First-principles data

[PBEsol ΔSCF on HSE06 geometries] amorphous Al2O3 on bixbyite In2O3(001), O atom (bonded to 4 In at 2.11 to 2.26 Å; 2.4 Å into the bixbyite In2O3 from the interface) in a stack (remark: atoms' shifts narrowly missed their lab check; one small model of the interface): core-level O 1s binding-energy shift (relative to the mean line inside the bixbyite In2O3) = 0.04 eV, initial-state part of the O 1s shift (relative to the mean line inside the bixbyite In2O3) = -0.04 eV, final-state (screening) part of the O 1s shift (relative to the mean line inside the bixbyite In2O3) = 0.08 eV
[LAK ΔSCF on r2SCAN geometries] InGaZnO4 (amorphous, quench rate = 270 K/ps), O atom (neighbours Zn at 2.01 Å (which has 3 O), Ga at 2.02 Å (4 O), Zn at 2.08 Å (4 O), In at 2.19 Å (5 O); 2.51 Å from the defect) at an O vacancy holding one H (charge +1; as H on metal; the missing O was bonded to 1 In, 1 Ga and 1 Zn; nearest metals Ga at 1.8 Å, Zn at 1.9 Å, In at 2.2 Å, Zn at 3.2 Å and Ga at 3.2 Å) (remark: not checked against measurements; a learned potential made the glass; without the cell's charged background, about 0.2 eV higher per unit of positive charge): O 1s core-level binding energy shift relative to the O average in the defect-free film = -0.07 eV
[HSE06 ΔSCF on r2SCAN+rVV10 geometries] dried a-SiO2 slab with a free OH coverage of 1.4 nm⁻² and strained Si exposed at the surface, O atom (bonded to C and Si, and to Si of the surface) of intact adsorbed SiMe3(OMe), coverage 0.69 per nm² (remark: not checked against measurements; one small patch, and a learned potential made the glass; the surface is metastable, as it has a lower form): core-level O 1s binding-energy shift (relative to O bonded to C and Si in gaseous SiMe3(OMe)) = 2.50 eV
[HSE06 ΔSCF on r2SCAN geometries] amorphous InGaZnO_x (In/Ga/Zn molar ratio 2/1/2), O atom (neighbours Ga at 1.83 Å (which has 4 O), Ga at 1.95 Å (5 O), In at 2.21 Å (6 O); 3.92 Å from the defect) at an O vacancy (charge 0; the missing O was bonded to 2 In, 1 Ga and 1 Zn; nearest metals Zn at 1.5 Å, In at 1.9 Å, Ga at 2.5 Å, In at 2.6 Å and Zn at 3.1 Å) (remark: not checked against measurements; a learned potential made the glass): O 1s core-level binding energy shift relative to the O average in the defect-free film = -0.13 eV
[LAK ΔSCF on r2SCAN geometries] amorphous In-Ga-Zn oxide (In:Ga:Zn = 4:1:1), O atom (of a hydroxyl; neighbours In at 2.12 Å (which has 6 O), Zn at 2.13 Å (5 O), In at 2.31 Å (6 O); H at 0.973 Å; 0.97 Å from the defect) at interstitial H (charge -1; as a hydroxyl; nearest metals In at 2.5 Å, Zn at 2.6 Å, In at 2.7 Å, In at 2.7 Å and In at 3.0 Å) (remark: a learned potential made the glass; it may ionize in a larger cell; metals trap two of the electrons, and in HSE06 such forms are almost never as stable as charge +1; without the cell's charged background, about 0.2 eV higher per unit of positive charge): O 1s core-level binding energy shift relative to the O average in the defect-free film = 0.98 eV
[PBEsol ΔSCF on HSE06 geometries] (001)Si/SiO2 structure, O atom (bonded to 2 Si at 1.63 Å with an angle of 128°; 3.2 Å from the defect's centre; 2.1 Å into the amorphous SiO2 from the interface) at an O dangling bond (backed by one Si) with Cl in place of the O (charge 0; 4.0 Å into the amorphous SiO2 from the interface) in a stack (remark: atoms' shifts narrowly missed their lab check; one small model of the interface): O 1s chemical shift from the average binding energy in the bulk-like region of the amorphous SiO2 in the absence of the defect = -0.56 eV, ΔE_init(O 1s) relative to the mean binding energy inside defect-free a-SiO2 = 0.01 eV, final-state contribution to the O 1s core-level shift relative to the mean line inside defect-free amorphous SiO2 = -0.57 eV
[PBEsol ΔSCF on r2SCAN geometries] rock salt magnesium monoxide, H in an interstitial position, charge +1, atom: O with 1 H at 0.98 Å and 6 Mg at 2.17 to 2.29 Å, 1.0 Å from the defect (remark: such values missed their lab check; r2SCAN's shift here is over 25% off that measured for like bonds): O 1s XPS chemical shift relative to the defect-free host = 3.01 eV
[PBEsol ΔSCF on HSE06 geometries] amorphous SiO2 capped with amorphous HfO2, O atom (bonded to 1 Si at 1.63 Å and 2 Hf at 2.08 to 2.22 Å; 4.7 Å from the defect's centre; 1.0 Å into the amorphous HfO2 from the interface) at an O vacancy (charge -2; 3.1 Å into the amorphous SiO2 from the interface) in a stack (remark: atoms' shifts narrowly missed their lab check; one small model of the interface): O 1s core-level shift relative to the same atom in the defect-free structure = -0.60 eV, contribution of initial-state effects to the oxygen 1s XPS shift compared with the same atom without the defect = -0.55 eV, final-state term of ΔE_B(O 1s) relative to the same atom in the defect-free model = -0.05 eV
[HSE06 ΔSCF on r2SCAN geometries] 4H-carborundum, complex formed by O in an interstitial position and O in an interstitial position, 4H polytype, charge 0, on the C site with 4 Si at 1.88 to 1.90 Å, atom: O with 1 C at 1.40 Å and 1 Si at 1.74 Å, part of the defect (remark: such values missed their lab check): O 1s BE shift referenced to the oxygen-on-carbon defect with charge +2 = -2.61 eV
[LAK ΔSCF on r2SCAN geometries] amorphous InGaZnO_x (In/Ga/Zn molar ratio 5/1/3), O atom (neighbours Zn at 1.95 Å (which has 4 O), Ga at 2.06 Å (5 O), In at 2.10 Å (5 O), In at 2.34 Å (6 O)), defect-free, quenched sample 4 (remark: not checked against measurements; a learned potential made the glass): O 1s core-level binding energy shift relative to the O average in the defect-free film = 0.12 eV
[LAK ΔSCF on r2SCAN geometries] non-crystalline In-Zn oxide of metal composition In:Zn = 1:3, O atom (neighbours Zn at 2.02 Å (which has 4 O), Zn at 2.04 Å (4 O), Zn at 2.05 Å (4 O), In at 2.20 Å (5 O); 2.07 Å from the defect) at an O vacancy (charge +2; the missing O was bonded to 1 In and 3 Zn; nearest metals Zn at 1.9 Å, In at 2.6 Å, Zn at 2.7 Å, Zn at 2.7 Å and Zn at 3.1 Å) (remark: not checked against measurements; a learned potential made the glass; without the cell's charged background, about 0.2 eV higher per unit of positive charge): O 1s core-level binding energy shift relative to the O average in the defect-free film = 0.59 eV
[RPBE ΔSCF on r2SCAN+rVV10 geometries] pristine C54 TiSi2(001), O atom (bonded to C, and to Ti of the surface) of intact adsorbed acetylacetone (enol), coverage 0.64 per nm² (remark: not checked against measurements; the thin slab distorts; the surface is metastable, as it has a lower form): core-level O 1s binding-energy shift (relative to O bonded to C in gaseous Hacac, after adding the adsorbate-free surface's work function) = -2.08 eV
[HSE06 ΔSCF] HfO2 on Si(110) with an interfacial SiO2 layer, O atom (bonded to 1 Si at 1.59 Å and 2 Hf at 2.13 to 2.47 Å; 1.0 Å into the amorphous SiO2 from the SiO2/HfO2 interface nearest the channel's upper face) in a stack (remark: atoms' shifts narrowly missed their lab check; one small model of the interface): O 1s core-level shift relative to the mean binding energy inside the amorphous SiO2 on the channel's top face = -0.84 eV
[PBEsol ΔSCF on r2SCAN geometries] monoclinic ZrO2(010) between TiN(001) electrodes with 5.5 more O per nm², O atom (bonded to 1 Ti at 1.78 Å and 1 Zr at 2.04 Å with an angle of 149°; 2.0 Å from the defect's centre; 2.0 Å into the monoclinic ZrO2(010) from the electrode's outer plane) at a Ti vacancy (in the electrode's outer plane) in a stack (remark: atoms' shifts narrowly missed their lab check; one small model of the interface; includes a wider rearrangement of the stack; atoms move off their sites): O 1s core-level shift relative to the same atom in the defect-free structure = 0.38 eV, contribution of initial-state effects to the oxygen 1s XPS shift compared with the same atom without the defect = 0.26 eV, final-state term of ΔE_B(O 1s) relative to the same atom in the defect-free model = 0.12 eV
[r2SCAN ΔSCF] non-crystalline In-Ga oxide of metal composition In:Ga = 2:1, O atom (neighbours In at 2.12 Å (which has 5 O), In at 2.20 Å (6 O), In at 2.31 Å (6 O), In at 2.33 Å (5 O)), defect-free, quenched sample 1 (remark: not checked against measurements; a learned potential made the glass): O 1s core-level binding energy shift relative to the O average in the defect-free film = -0.16 eV
[RPBE ΔSCF on r2SCAN+rVV10 geometries] RuAl(110) (clean surface), O atom (bonded to C, and to Al and Ru of the surface) of intact adsorbed CF3COOH, coverage 1.00 per nm² (remark: not checked against measurements): O 1s binding energy plus the adsorbate-free surface's work function minus the 1s binding energy of O bonded to C in gaseous CF3COOH = -3.32 eV
[r2SCAN ΔSCF] monoclinic HfO2 [P21/c], Pd on Hf's site, charge 0, atom: O with 3 Hf at 2.06 to 2.11 Å, 2.8 Å from the defect (remark: such values missed their lab check): O 1s core-level shift relative to the same site in the perfect crystal = -0.72 eV, ΔE_B(O 1s) relative to the perfect-crystal O site average = -0.48 eV, initial-state contribution to the O 1s core-level shift relative to the same site in the perfect crystal = -0.72 eV, core-hole screening component of the oxygen 1s XPS chemical shift vs. the same crystallographic site in the defect-free crystal = 0.00 eV
[HSE06 ΔSCF on r2SCAN+rVV10 geometries] NH2- and NH-covered beta-phase Si3N4(0001) (6.0 and 6.0 per nm², respectively), O atom (in C8H10O2Ru; bonded to C; one of 2 alike) of the adsorbed product of the step Ru(dmbd)(CO)3 → Ru(dmbd)(CO)2* + CO (dmbd = 2,3-dimethylbutadiene), coverage 0.67 per nm² (remark: not checked against measurements; the product may have lower forms): core-level O 1s binding-energy shift (relative to O bonded to C in gaseous Ru(dmbd)(CO)3) = -2.62 eV
[HSE06 ΔSCF on r2SCAN geometries] monoclinic zirconium(IV) oxide, Zr self-interstitial, charge +2, atom: O with 4 Zr at 2.12 to 2.23 Å, 2.1 Å from the defect (remark: such values missed their lab check): O 1s core-level shift relative to the same site in the perfect crystal = 0.79 eV, ΔE_B(O 1s) relative to the perfect-crystal O site average = 0.54 eV
[PBEsol ΔSCF on r2SCAN+rVV10 geometries] bare Ru(0001) slab, O atom (bonded to H and C, and to Ru of the surface) of intact adsorbed CF3COOH, coverage 0.99 per nm² (remark: not checked against measurements): binding-energy shift ΔE_b of the O 1s photoemission peak after adding the work function of the surface without adsorbates, taking O attached to H and C in gas-phase CF3COOH as zero = -3.57 eV
[LAK ΔSCF on r2SCAN geometries] non-crystalline In-Ga oxide of metal composition In:Ga = 3:1, O atom (of a hydroxyl; neighbours In at 2.25 Å (which has 6 O), Ga at 2.28 Å (5 O), In at 2.29 Å (4 O); H at 1.003 Å; 1.0 Å from the defect) at interstitial H (charge -1; as a hydroxyl; nearest metals In at 2.6 Å, In at 2.6 Å, In at 2.7 Å, Ga at 2.8 Å and Ga at 2.9 Å) (remark: a learned potential made the glass; it may ionize in a larger cell; metals trap two of the electrons, and in HSE06 such forms are almost never as stable as charge +1; without the cell's charged background, about 0.2 eV higher per unit of positive charge): O 1s core-level binding energy shift relative to the O average in the defect-free film = 0.90 eV
[HSE06 ΔSCF on r2SCAN geometries] non-crystalline Ga-Zn oxide of metal composition Ga:Zn = 1:5, O atom (of a hydroxyl; neighbours Zn at 1.99 Å (which has 4 O), Zn at 2.09 Å (4 O), Zn at 2.10 Å (4 O); H at 0.968 Å; 0.97 Å from the defect) at interstitial H (charge +1; as a hydroxyl; nearest metals Zn at 2.4 Å, Zn at 2.6 Å, Zn at 2.6 Å, Zn at 3.0 Å and Ga at 3.0 Å) (remark: a learned potential made the glass; without the cell's charged background, about 0.2 eV higher per unit of positive charge): O 1s core-level binding energy shift relative to the O average in the defect-free film = 2.10 eV
[r2SCAN ΔSCF on HSE06 geometries] nitrided SiO2 on the (0001) and (000-1) faces of 4H-SiC, O atom (bonded to 1 H at 0.97 Å and 1 Si at 1.60 Å with an angle of 125°; bonded to the added H; 1.2 Å into the amorphous SiO2 from the interface at the C face (000-1) of 4H-SiC) at interstitial H (charge 0; spin moment 1 μB; 1.0 Å into the amorphous SiO2 from the interface at the C face (000-1) of 4H-SiC) in a stack (remark: atoms' shifts narrowly missed their lab check; one small model of the interface; the mean of any spin-split line; the H stays a proton, with its electrons on the stack's own atoms): O 1s chemical shift from the average binding energy in the bulk-like region of the amorphous SiO2 in the absence of the defect = -0.32 eV
[r2SCAN ΔSCF] amorphous InGaZnO_x (In/Ga/Zn molar ratio 2/1/1), O atom (neighbours Zn at 1.94 Å (which has 4 O), In at 2.07 Å (5 O), In at 2.19 Å (6 O), Ga at 2.32 Å (5 O)), defect-free, quenched sample 1 (remark: not checked against measurements; a learned potential made the glass): O 1s core-level binding energy shift relative to the O average in the defect-free film = -0.33 eV